First-principles data

r2SCAN predicts that Sr<sub>4</sub>MoO<sub>6</sub> [No. 167] has a largest atomic moment of 1.00 μB, a magnetisation of 0.00 T and a lead of parallel spins over the best other order of -17 meV per magnetic atom.
r2SCAN+U+rVV10 gives SrMn5Br12 [C2/m] (remark: the magnetic order is undecided) a largest atomic moment of 4.59 μB, a magnetisation of 0.11 T and a lead of parallel spins over the best other order of -1 meV per magnetic atom.
r2SCAN+rVV10 gives TiVSnC [No. 186] (remark: the magnetic order is undecided) a largest atomic moment of 0.44 μB, a magnetisation of 0.00 T, a size of the spin polarisation at Fermi level of 0.00 % and a lead of parallel spins over the best other order of -1 meV per magnetic atom.
r2SCAN+U gives Zn<sub>3</sub>CoFe<sub>8</sub>O<sub>16</sub> [No. 160] a largest atomic moment of 4.00 μB, a magnetisation of 0.00 T and a lead of parallel spins over the best other order of -74 meV per magnetic atom.